substitutional nitrogen (N_O) near the interface in an amorphous SiO2-on-InGaZnO4 stack, both layers amorphous (at a depth of 0.3 Å in amorphous SiO2 from interface 1, with 1 In, 1 Si and 1 Zn nearest neighbors) was studied in HSE06 hybrid DFT (remark: one site in one model; its depth differs with its charge; this method missed its lab check), where its Fermi contact coupling of 14N at the atom carrying the most spin, charge state +4 equals 46.7 MHz.
an O vacancy with added N near the interface of amorphous HfO2 on amorphous SiO2 (1.2 Å into the amorphous HfO2 from interface 1) was studied in HSE06 hybrid DFT (remark: one site in one model; this method missed its lab check), where its Fermi contact coupling of 14N at the atom carrying the most spin, charge state +2 equals 28.1 MHz.